| Compound | System | Method | Remark | Result |
|---|---|---|---|---|
| acetylacetone (enol) adsorbed on bare monoclinic HfO2(001) | coverage 0.95 per nm², intact | rev-vdW-DF2//r2SCAN+rVV10 | the surface is metastable, as it has a lower form; at best metastable, as a reacted form is lower in r2SCAN+rVV10; a bond of the surface opens | binding energy to the surface (negative if bound) -2.30 eV |
| gaseous SiO(OH)⁺ | singlet, cation of: hydroxooxosilicon | ωB97X-D3(BJ) | - | harmonic frequency 1 of 6 (lowest to highest) 246 cm-1; harmonic frequency 2 of 6 (lowest to highest) 252 cm-1; harmonic frequency 3 of 6 (lowest to highest) 397 cm-1; harmonic frequency 4 of 6 (lowest to highest) 993 cm-1; harmonic frequency 5 of 6 (lowest to highest) 1478 cm-1; harmonic frequency 6 of 6 (lowest to highest) 3791 cm-1 |